DFT results

According to optB86b-vdW on r²SCAN geometries, Os migration by the vacancy mechanism in MoC (space group P-6m2) (on Mo's site, paired with a vacancy of Mo, rich limits set by the pure elements or spontaneous vacancies, ignoring other compounds) (remark: the same calculation in r2SCAN missed its lab check; diffusion in real samples may be far faster) has an activation energy for diffusion including vacancy formation in the molybdenum-rich limit of 9.24 eV and an activation energy for diffusion including vacancy formation in the carbon-rich limit of 8.79 eV.